PBEsol gives GdPdGa [P$\bar{6}$2m, No. 189] a lowest q = 0 optical phonon frequency ν$_{opt}$ (minus sign if imaginary) of 78.25 1/cm.

PET-OMat-S (machine-learned potential) predicts that MoCr$_3$Al$_2$C$_2$ [P3m1, No. 156] has a lowest q = 0 optical phonon frequency ν$_{opt}$ (minus sign if imaginary) of 85.53 1/cm.

r²SCAN+D3(BJ) predicts that C8H10N2O3 [Cc] has a lowest q = 0 optical phonon frequency ν$_{opt}$ (minus sign if imaginary) of 47.89 1/cm.

r2SCAN gives AgIn$_3$As$_2$S$_2$ [P$\bar{4}$m2, No. 115] a lowest q = 0 optical phonon frequency ν$_{opt}$ (minus sign if imaginary) of 31.38 1/cm.

PET-OMat-S (machine-learned potential) gives Fe$_3$Al$_5$ [P4/mmm, No. 123] a lowest q = 0 optical phonon frequency ν$_{opt}$ (minus sign if imaginary) of 131.9 1/cm.

PBEsol predicts that Zr$_2$CrMnCo$_2$ [Cmcm, No. 63] (remark: doubtful) has a lowest q = 0 optical phonon frequency ν$_{opt}$ (minus sign if imaginary) of 80.44 1/cm.

PET-OMat-S+D3(BJ) (machine-learned potential) gives Li$_6$AsBi [P$\bar{6}$m2, No. 187] a lowest q = 0 optical phonon frequency ν$_{opt}$ (minus sign if imaginary) of 59.53 1/cm.

GFN1-xTB (tight binding) predicts that elemental silicon [C2/m, No. 12] has a lowest q = 0 optical phonon frequency ν$_{opt}$ (minus sign if imaginary) of 88.72 1/cm.

PET-OMAD-S+D3(BJ) (machine-learned potential) gives cyclohexasulfur (sulphur) (1.5 GPa) a lowest q = 0 optical phonon frequency ν$_{opt}$ (minus sign if imaginary) of 124.4 1/cm.

PET-OMat-S (machine-learned potential) predicts that Hf$_2$FeCo$_6$ [C2/m, No. 12] has a lowest q = 0 optical phonon frequency ν$_{opt}$ (minus sign if imaginary) of 80.30 1/cm.

MACE-MPA-0 (machine-learned potential) predicts that Mn$_6$FeGaN$_2$ [Fm$\bar{3}$m, No. 225] has a lowest q = 0 optical phonon frequency ν$_{opt}$ (minus sign if imaginary) of 60.45 1/cm.

MACE-MPA-0 (machine-learned potential) gives RhCo$_2$Ni$_9$ [P4/mmm, No. 123] a lowest q = 0 optical phonon frequency ν$_{opt}$ (minus sign if imaginary) of 104.7 1/cm.

PBEsol predicts that Ta2Mo5 [C2/m] has a lowest q = 0 optical phonon frequency ν$_{opt}$ (minus sign if imaginary) of 111.6 1/cm.

PET-MAD-S 1.6 (machine-learned potential) gives KSnP [P6$_3$mc, No. 186] a lowest q = 0 optical phonon frequency ν$_{opt}$ (minus sign if imaginary) of 42.58 1/cm.

PET-OMat-S (machine-learned potential) predicts that Mn$_2$CoSn$_3$ [Cmmm, No. 65] has a lowest q = 0 optical phonon frequency ν$_{opt}$ (minus sign if imaginary) of 90.44 1/cm.

SevenNet-l3i5 (machine-learned potential) predicts that BaSeCl [C2/m, No. 12] has a lowest q = 0 optical phonon frequency ν$_{opt}$ (minus sign if imaginary) of 41.26 1/cm.

PBEsol predicts that TiPdNi$_4$ [F$\bar{4}$3m, No. 216] has a lowest q = 0 optical phonon frequency ν$_{opt}$ (minus sign if imaginary) of 111.0 1/cm.

PET-MAD-S 1.6+D3(BJ) (machine-learned potential) gives SrPbV$_2$O$_8$ [P$\bar{3}$, No. 147] a lowest q = 0 optical phonon frequency ν$_{opt}$ (minus sign if imaginary) of -47.80 1/cm.

PET-OMat-S (machine-learned potential) gives Mn$_3$NbZn$_8$ [P3m1, No. 156] a lowest q = 0 optical phonon frequency ν$_{opt}$ (minus sign if imaginary) of 20.01 1/cm.

PET-OMAD-S (machine-learned potential) gives BeHgSnSe4 [I-4] a lowest q = 0 optical phonon frequency ν$_{opt}$ (minus sign if imaginary) of 48.90 1/cm.

PET-OMat-S (machine-learned potential) gives Hf$_4$RuRh [P4/mmm, No. 123] a lowest q = 0 optical phonon frequency ν$_{opt}$ (minus sign if imaginary) of 52.42 1/cm.

HSE06 predicts that Ti$_5$Ru$_3$ [Im$\bar{3}$m, No. 229] has a lowest q = 0 optical phonon frequency ν$_{opt}$ (minus sign if imaginary) of 164.2 1/cm.

MACE-MPA-0 (machine-learned potential) gives Ni$_2$CuIn$_2$ [P$\bar{3}$m1, No. 164] a lowest q = 0 optical phonon frequency ν$_{opt}$ (minus sign if imaginary) of 89.03 1/cm.

PBEsol predicts that CsNaTa2O6 [Amm2] has a lowest q = 0 optical phonon frequency ν$_{opt}$ (minus sign if imaginary) of 48.49 1/cm, an average ε$_∞$ of 5.471 and a polarization-averaged long-wavelength refractive index of 2.339.